Calculated properties

Task: estimate the r2SCAN result for Ga4CaSrO8 (space group No. 4).
Answer: static relative permittivity 9

Q: What does r2SCAN+rVV10 give for Rh2InAs (space group P21)?
A: The modulus of rigidity (G) is 46 GPa and the modulus of elasticity in tension is 124 GPa.

Task: estimate the r2SCAN+rVV10 result for ordered SnTe0.5Se0.5 (space group No. 6).
Answer: mean absorption cross section per unit volume of a small sphere in water at wavelengths from 400 to 700 nm 11.6 μm² per μm³

Q: What does r2SCAN give for GaLiK2F6 (space group No. 225) (temperature: 300)?
A: The c-axis lattice thermal conductivity at 300 K from the Boltzmann transport equation with r2SCAN is 2.35 W/m·K.

Q: What does r2SCAN0 give for α-HfF4 (remark: without LO-TO splitting)?
A: The highest Γ-point phonon frequency is 657 cm^-1.

Q: What does r2SCAN give for the (111) surface of Mn7Pd9 (space group I4/mmm)?
A: The surface energy σ is 1.6 J/m2.

Q: What does HSE06 give for SrCeO3 (space group Pnma)?
A: The computed energy band gap is 4.2 eV.

Q: What does r2SCAN give for Sr2RhHfO6 (space group C2/m)?
A: The crystal density is 7.16 g/cm³, the formation energy ΔEcp relative to the most competing phases is 0 meV/atom and the cohesive energy Ec is 6.00 eV/atom.

Task: estimate the r2SCAN result for Nb2Te2Se (space group No. 12).
Answer: modulus of rigidity (G) 38 GPa and modulus of elasticity in tension 91 GPa

Task: estimate the r2SCAN result for Cd2HgS3 (space group No. 36).
Answer: compression modulus 60 GPa

Q: What does r2SCAN give for the (20-1) surface of Cr5Se8 (space group C2/m)?
A: The surface energy σ is 0.5 J/m2.

Q: What does Meep, on r2SCAN give for Sr4Te3 (space group No. 166)?
A: The dense L/S contrast of the mask is 97.0 % and the mask ΔBF between two pitches is 6.3 nm.

Task: estimate the r2SCAN+U, of the electrons alone, at long wavelengths result for double perovskite TiMgSm2O6.
Answer: n_max − n_min 0.049 and refractive index 2.133

Q: What does r2SCAN give for a NbHfSrBaO6(110) slab (space group No. 216)?
A: The surface energy σ is 1.4 J/m2.

Task: estimate the Boltzmann equation in r2SCAN result for Mg2Ge3O8 (space group C2/m).
Answer: fraction of the phonon thermal conductivity carried by interband tunneling at 300 K (r2SCAN BTE) 3.00 %, max/min LTC anisotropy at 300 K (DFT-r2SCAN + BTE) 1.73, lattice thermal conductivity along the least conductive direction at 300 K (BTE, r2SCAN) 14.25 W/m·K, average frequency-normalised phonon linewidth at 300 K (Boltzmann transport, r2SCAN) 1.40 % and isotropic average of the lattice thermal conductivity at 300 K at the r2SCAN level 19.14 W/m·K

Task: estimate the HSE06, of the electrons alone, at long wavelengths result for Ti3Sr2O8 (space group No. 65).
Answer: n_max − n_min 0.173 and refractive index 2.296